Within DFT-LDA, rhombohedral ordered Ge$_{0.125}$Si$_{0.875}$ [R3m] ((0001)-plane biaxial strain: -3%) (remark: doubtful) is found to have an E(ε) − E(0) of 25.82 meV atom⁻¹.
omega-Ti ((10$\bar{1}$0)-plane biaxial strain: +1%) was studied in MEAM (force field), where its E(ε) − E(0) equals 1.487 meV atom⁻¹ and its half-trace of the in-plane stress tensor (compression negative) equals 1.522 GPa.